DFT results

α-In<sub>2</sub>Se<sub>3</sub>-type In<sub>2</sub>SeTe<sub>2</sub> monolayer ordered Se-In-Te-In-Te upward, uniform polarization switching at frozen lattice from the bottom-fourfold, top-sixfold state, s is the path length over every atom, polar form with fourfold metal below; r2SCAN+rVV10 (remark: not checked against measurements; rough, as the gap is nearly or fully closed); energy relative to the start at s = 5.27 Å 13.3 meV per 5-atom cell